Simulation summary

Q: What does PBEsol give for Sb2O5 in Fdd2 (biaxially strained by -2% in the (001) plane)?
A: The energy relative to the unstrained cell is 3.242 meV/atom and the mean in-plane stress, positive in tension is -1.768 GPa.

Task: estimate the MACE-MPA-0 (machine-learned potential) result for B2 NiMn in Pm-3m (+4.5% uniaxial strain along [111], other dimensions held).
Answer: energy relative to the unstrained cell 22.35 meV/atom and uniaxial stress, positive in tension 11.74 GPa

Task: estimate the r²SCAN result for ZrGeO4 in Cmmm (biaxially strained by -1.5% in the (001) plane).
Answer: energy relative to the unstrained cell 6.337 meV/atom and mean in-plane stress, positive in tension -6.193 GPa

Task: estimate the SCAN+rVV10 result for Sb2SnSe5 in P1 (biaxially strained by -2.4% in the (001) plane).
Answer: energy relative to the unstrained cell 2.735 meV/atom and mean in-plane stress, positive in tension -0.572 GPa

Task: estimate the rVV10 result for bismuthinite (Bi2S3) in Pnma (+2.4% shear strain between [010] and [100]).
Answer: energy relative to the unstrained cell 0.256 meV/atom and shear stress 0.131 GPa

Task: estimate the r²SCAN result for InAlP2 in P-4m2 (+3% biaxial strain in the (001) plane, other dimensions held).
Answer: energy relative to the unstrained cell 21.50 meV/atom and mean in-plane stress, positive in tension 4.725 GPa

Task: estimate the r²SCAN result for Cu2HgTiSSe3 in Cm ([001]–[010] shear strain: +4.5%).
Answer: energy relative to the unstrained cell 2.388 meV/atom and shear stress 0.757 GPa

Task: estimate the PET-OMAD-S (machine-learned potential) result for CuAlSnSe4 in I-4 (-2% biaxial strain in the (001) plane).
Answer: energy relative to the unstrained cell 3.119 meV/atom and mean in-plane stress, positive in tension -1.067 GPa

Q: What does r²SCAN+SOC give for A-La2O3 (under uniaxial strain of +1.5% in the [1-100] direction)?
A: The energy relative to the unstrained cell is 0.970 meV/atom and the uniaxial stress, positive in tension is 1.248 GPa.

Task: estimate the PBEsol result for Ga2SSe2 in Imm2 (biaxially strained by +2% in the (001) plane).
Answer: energy relative to the unstrained cell 3.825 meV/atom and mean in-plane stress, positive in tension 1.381 GPa

Task: estimate the r²SCAN result for the zinc cadmium gallium oxide ZnCdGa4O8 in C2/m ([001]–[010] shear strain: +3.6%).
Answer: energy relative to the unstrained cell 2.379 meV/atom and shear stress 1.956 GPa

Q: What does LDA give for WMo2STe3Se2 in Cm (biaxially strained by +3% in the (001) plane)?
A: The energy relative to the unstrained cell is 22.00 meV/atom and the mean in-plane stress, positive in tension is 5.262 GPa.

Task: estimate the r²SCAN-L result for BaPbBO3Br in P3 (biaxially strained by +1.2% in the (0001) plane).
Answer: energy relative to the unstrained cell 1.123 meV/atom and mean in-plane stress, positive in tension 0.947 GPa

Q: What does AM05 give for the sodium bismuth tantalum oxide NaBi2TaO6 in R3 (biaxially strained by +3% in the (10-10) plane)?
A: The energy relative to the unstrained cell is 7.549 meV/atom and the mean in-plane stress, positive in tension is 2.611 GPa.

Q: What does BEEF-vdW give for Cd3ZnS3Te in P3m1 ((0001) in-plane biaxial strain of +3%, no out-of-plane cell relaxation)?
A: The energy relative to the unstrained cell is 12.67 meV/atom and the mean in-plane stress, positive in tension is 2.569 GPa.

Task: estimate the rev-vdW-DF2 result for the cesium rubidium cadmium phosphide CsRbCd2P2 in P4mm ((001) in-plane biaxial strain of +1.6%, no out-of-plane cell relaxation).
Answer: energy relative to the unstrained cell 3.269 meV/atom and mean in-plane stress, positive in tension 1.076 GPa

Task: estimate the r²SCAN+D3(BJ) result for the hafnium platinum selenide Hf3PtSe8 in P-3m1 (biaxially strained by +0.8% in the (0001) plane).
Answer: energy relative to the unstrained cell 1.494 meV/atom and mean in-plane stress, positive in tension 1.221 GPa

Q: What does PBEsol give for B2NP in I-42d (under uniaxial strain of +2% in the [100] direction)?
A: The energy relative to the unstrained cell is 4.607 meV/atom and the uniaxial stress, positive in tension is 8.906 GPa.

Task: estimate the PBEsol result for MgBeGe2P4 in I-4 (biaxially strained by -1.2% in the (001) plane).
Answer: energy relative to the unstrained cell 2.107 meV/atom and mean in-plane stress, positive in tension -1.463 GPa

Q: What does r²SCAN give for weberite-type La3TaO7 in Cmcm (uniaxial [100] strain of +1%, laterally clamped)?
A: The energy relative to the unstrained cell is 1.214 meV/atom and the uniaxial stress, positive in tension is 2.560 GPa.

Q: What does r²SCAN give for Ba2InO3F in P4/nmm (biaxially strained by -1% in the (001) plane)?
A: The energy relative to the unstrained cell is 1.826 meV/atom and the mean in-plane stress, positive in tension is -1.712 GPa.

Q: What does PET-OMat-S (machine-learned potential) give for the Nb-Cu-Ag compound Nb6Cu3Ag in Amm2 (biaxially strained by -1.5% in the (010) plane)?
A: The energy relative to the unstrained cell is 6.283 meV/atom and the mean in-plane stress, positive in tension is -4.175 GPa.

Task: estimate the r²SCAN+rVV10 result for CaIn2O4 in Fd-3m (-1.2% biaxial strain in the (001) plane).
Answer: energy relative to the unstrained cell 1.390 meV/atom and mean in-plane stress, positive in tension -1.331 GPa

Task: estimate the PET-MAD-S 1.6 (machine-learned potential) result for stannite Cu2CdSnSe4 in I-42m (+4.5% uniaxial strain along [001]).
Answer: energy relative to the unstrained cell 5.514 meV/atom and uniaxial stress, positive in tension 1.675 GPa

Q: What does PET-OMat-S (machine-learned potential) give for the Mo-Ru-Co compound MoRu4Co in R3 (biaxially strained by +1.6% in the (0001) plane)?
A: The energy relative to the unstrained cell is 10.45 meV/atom and the mean in-plane stress, positive in tension is 7.259 GPa.

Task: estimate the PBEsol result for the strontium germanide Sr2Ge in Fm-3m (under uniaxial strain of -0.5% in the [111] direction).
Answer: energy relative to the unstrained cell 0.098 meV/atom and uniaxial stress, positive in tension -0.173 GPa

Task: estimate the GFN1-xTB (tight binding) result for 2H-WSe2 in P63/mmc (-2% uniaxial strain along [0001]).
Answer: energy relative to the unstrained cell 2.029 meV/atom and uniaxial stress, positive in tension -1.852 GPa

Q: What does MS-B86bl give for the barium indium oxide Ba2In2O5 in Ima2 ((001) in-plane biaxial strain of +2%, no out-of-plane cell relaxation)?
A: The energy relative to the unstrained cell is 8.156 meV/atom and the mean in-plane stress, positive in tension is 3.985 GPa.

Task: estimate the PBEsol result for the In-Sn compound InSn in P4/mmm (uniaxial [100] strain of +2%, laterally clamped) (remark: doubtful).
Answer: energy relative to the unstrained cell 2.816 meV/atom

Q: What does PET-MAD-S 1.6 (machine-learned potential) give for the calcium mercury fluoride Ca2HgF6 in Immm (biaxially strained by -2.4% in the (001) plane)?
A: The energy relative to the unstrained cell is 7.227 meV/atom and the mean in-plane stress, positive in tension is -3.601 GPa.

Task: estimate the SOGGA result for CaWO4 in I41/a (+1.5% shear strain between [001] and [110]).
Answer: energy relative to the unstrained cell 0.249 meV/atom and shear stress 0.414 GPa

Task: estimate the SevenNet-l3i5 (machine-learned potential) result for the magnesium calcium oxide MgCaO2 in R-3m (biaxially strained by -2.4% in the (0001) plane).
Answer: energy relative to the unstrained cell 11.13 meV/atom and mean in-plane stress, positive in tension -6.525 GPa